First-principles data

CaMnTc2O6 (R3, No. 146) by HSE06 → magnetic moment per atom 0.10 μB per atom
perovskite NaMoO3 by PBE → calculated density 4.69 g cm⁻³, energy relative to the most stable decomposition products 17 meV/atom, cohesive energy 5.37 eV/atom, density of states at the Fermi energy 0.22 per eV per atom